First-principles data

| Crystal | Case | Functional | Result |
|---|---|---|---|
| water-solvated [PtCl2(H2O)2] complex | four-coordinate square planar, total spin 0 | B3LYP-D4/C-PCM with 12 explicit outer waters | average Pt–Cl bond length 2.314 Å; average Pt–O_w bond distance 2.072 Å; number of hydrogen bonds accepted from the solute by outer-shell water molecules 4; no. of H-bonds accepted from outer H₂O 3 |
| PtCl6²⁻ (aq) | singlet state, octahedral geometry | B3LYP-D4/C-PCM with 12 explicit outer waters | average Pt–Cl bond length 2.367 Å; number of hydrogen bonds accepted from the solute by outer-shell water molecules 0.00; no. of H-bonds accepted from outer H₂O 6 |
| aqueous [PtCl(OH)(H2O)2] | square planar, singlet | B3LYP-D4/C-PCM with 12 explicit outer waters | average Pt–Cl bond length 2.315 Å; Pt–O(H) bond length (avg.) 2.008 Å; average Pt–O_w bond distance 2.088 Å; number of hydrogen bonds accepted from the solute by outer-shell water molecules 4; no. of H-bonds accepted from outer H₂O 4 |